DFT results

According to HSE, Hg on Ti's site in rutile TiO2 [P42/mnm] (net spin 1 μB at charge +1 and 0 μB at charge 0) (remark: one charge is never the lowest (negative U); depends on the cell's size; such energies were too low in their lab check) has a vertical emission energy for radiative electron capture at charge state +1 of 1.61 eV and a vertical optical ionization energy, electron to the conduction band, initial charge state 0 of 3.41 eV.

According to HISS, a substitutional Bi impurity at the Zr site ($\mathrm{Bi_{Zr}}$) in monoclinic ZrO$_{2}$ [P2$_{1}$/c] (spin-polarized, total moment 1 μB at charge state 0 and 0 μB at charge state -1) (remark: one charge is never the lowest (negative U); such values missed their lab check) has a vertical emission energy for radiative electron capture at charge state 0 of 2.74 eV and a vertical optical ionization energy, electron to the conduction band, initial charge state -1 of 4.79 eV.

At the HSE level, C on O's site next to interstitial Li in alpha-quartz SiO2 [P3221] (net spin 1 μB at charge 0 and 0 μB at charge -1) (remark: such energies were too low in their lab check) shows a vertical emission energy for radiative electron capture at charge state 0 of 2.26 eV, a vertical optical ionization energy, electron to the conduction band, initial charge state -1 of 4.69 eV, a vertical transition energy for radiative hole capture, initial charge state -1 of 3.13 eV and a vertical absorption energy for exciting a valence band electron to the defect at charge 0 of 5.56 eV.

At the r²SCAN level, a substitutional Mo impurity at the Si site ($\mathrm{Mo_{Si}}$) in zinc-blende SiC (spin-polarized, total moment 1 μB at charge state +1 and 2 μB at charge state 0) (remark: such energies were too low in their lab check) shows a vertical emission energy for radiative electron capture at charge state +1 of 0.49 eV, a vertical optical ionization energy, electron to the conduction band, initial charge state 0 of 1.09 eV, a vertical transition energy for radiative hole capture, initial charge state 0 of 0.63 eV and a vertical absorption energy for exciting a valence band electron to the defect at charge +1 of 1.23 eV.

According to HISS, W on Hf's site next to a vacancy of Hf in monoclinic HfO2 [P21/c] (net spin 1 μB at charge +1 and 0 μB at charge 0, in a metastable form at charge 0) (remark: one charge is never the lowest (negative U); such values missed their lab check) has a vertical emission energy for radiative electron capture at charge state +1 of 2.51 eV and a vertical optical ionization energy, electron to the conduction band, initial charge state 0 of 5.93 eV.

At the HSE level, a defect pair of Bi at a substitutional site and Bi at a substitutional site ($\mathrm{Bi_{Si}}$–$\mathrm{Bi_{Si}}$) in diamond cubic Si [Fd-3m] (spin-polarized, total moment 0 μB at charge state +2 and 1 μB at charge state +1) (remark: one charge is never the lowest (negative U); the pair isn't bound at some charges; depends on the cell's size; such energies were too low in their lab check) shows a vertical emission energy for radiative electron capture at charge state +2 of 0.32 eV, a vertical optical ionization energy, electron to the conduction band, initial charge state +1 of 0.34 eV, a vertical transition energy for radiative hole capture, initial charge state +1 of 0.79 eV and a vertical absorption energy for exciting a valence band electron to the defect at charge +2 of 0.82 eV.

According to r²SCAN, interstitial Ag ($\mathrm{Ag_{i}}$) in corundum (Al$_{2}$O$_{3}$) (net magnetization 1 μB (q = 0), 0 μB (q = -1), metastable geometry for q = 0) (remark: one charge is never the lowest (negative U); such energies were too low in their lab check) has a vertical emission energy for radiative electron capture at charge state 0 of 0.06 eV, a vertical optical ionization energy, electron to the conduction band, initial charge state -1 of 3.44 eV, a vertical transition energy for radiative hole capture, initial charge state -1 of 3.71 eV and a vertical absorption energy for exciting a valence band electron to the defect at charge 0 of 7.09 eV.

According to HSE, a defect pair of a substitutional N impurity at the O site and a missing Ga atom ($\mathrm{N_{O}}$–$\mathrm{V_{Ga}}$) in monoclinic Ga$_{2}$O$_{3}$ (Ga site: 4-fold O coordination, mean distance 1.84 Å, O site: 3-fold Ga coordination, mean distance 1.87 Å, net moment 0 μB (q = +2) and 1 μB (q = +1)) (remark: one charge is never the lowest (negative U); the same atoms are lower as another defect; it has rearranged away from the named sites; the host also self-traps holes; such energies were too low in their lab check) has a vertical transition energy for radiative hole capture, initial charge state +1 of 0.98 eV.